Computed values

According to r2SCAN, an O atom (bonded to 1 In and 2 Ga; 3.23 Å from the defect) at interstitial H (charge -1; as H on metal; nearest metals In at 1.9 Å, In at 2.1 Å, Ga at 3.1 Å, Zn at 3.3 Å and Zn at 3.5 Å) in a-InGaZnO4 (low density, 5.24 g/cc) (remark: not checked against measurements; a learned potential made the glass; usually not the lowest form at this charge; without the cell's charged background, about 0.2 eV higher per unit of positive charge; with the core hole its sign may differ) has an initial-state O 1s binding-energy shift (relative to its element's mean in the defect-free film) of -0.15 eV and an initial-state O 1s binding-energy shift (relative to the same atom without the defect) of -0.06 eV.